DFT results

rhombohedral Ba$_{2}$CuSi (space group R3m), on the lattice of Ba2PtSi by AM05 -> electronic density of states near the Fermi level (within about 0.2 eV) 0.763 states/eV per atom, average v$_{F}$ 2.858 10⁵ m/s
Hf5Cr (space group P4/mmm) by PBEsol -> electronic density of states near the Fermi level (within about 0.2 eV) 1.409 states/eV per atom, spin polarisation in the vicinity of the Fermi level -12.86 %, Voigt–Reuss–Hill shear modulus 43.19 GPa, modulus of elasticity (Hill average) 115.3 GPa, elastic constant C$_{11}$ 189.2 GPa, elastic constant C$_{12}$ 76.96 GPa
Si4GeSn3 (space group P2) by SOGGA -> electronic density of states near the Fermi level (within about 0.2 eV) 0.048 states/eV per atom
orthorhombic Ta$_{5}$Al (space group Cmmm) by HSE06 -> electronic density of states near the Fermi level (within about 0.2 eV) 0.775 states/eV per atom, Voigt–Reuss–Hill shear modulus 59.79 GPa, modulus of elasticity (Hill average) 162.3 GPa, polycrystalline Poisson's ratio ν (Hill average) 0.357, longitudinal sound speed in the polycrystalline material 4.295 km s⁻¹, transverse acoustic velocity v$_{T}$ in polycrystalline form 2.026 km s⁻¹